copper indium sulfide (space group Pnma), (100) surface plane, 12.8 Å film; SOGGA (remark: doubtful: it includes the strain energy of another functional's geometry); specific surface energy: 0.46 J/m²
ordered Sr0.5Ca0.5AuZn (space group P-3m1), (11-20) surface plane, 6.8 Å film; GGA-PBEsol (remark: doubtful); electronic DOS in a window of about ±0.2 eV centered on the Fermi energy: 0.661 states/eV per atom
Mg2Co3Ga (space group R-3m); HISS; electronic DOS in a window of about ±0.4 eV centered on the Fermi energy: 0.214 states/eV per atom; spin polarization P close to the Fermi level: 21.84 %; largest single-site spin moment (m_max): 1.982 μB
Cs4CdFeF8 (space group Cmmm); GGA-PBEsol; formation energy from the elements: -2.46 eV/atom
MgBeSi2As4 (space group I-4), neutral Mg-on-Be antisite, 64-atom cell; HSE06; calculated largest gap near E_F: 1.848 eV; calculated highest occupied to lowest unoccupied eigenvalue gap: 1.848 eV
LaPdGa2Al4 (space group P4/mmm), neutral point defect V_Ga, 32-atom cell; r²SCAN; electronic DOS in a window of about ±0.4 eV centered on the Fermi energy: 0.266 states/eV per atom
Pb3Sn2S4Se (space group I4mm), (110) surface plane, 11.7 Å film; BEEF-vdW; electron affinity χ: 3.33 eV
Ba2Mg3Pt2 (space group C2/m); GGA-PBEsol; volume: 25.5 Å3/atom